Calculated properties

Ca2TiRuO6 (P21/c)
functional: DFT-r2SCAN
mean Bader charge on calcium atoms: 1.61 e
mean Bader charge on titanium atoms: 2.29 e
mean Bader charge on ruthenium atoms: 1.88 e
mean Bader charge on oxygen atoms: -1.23 e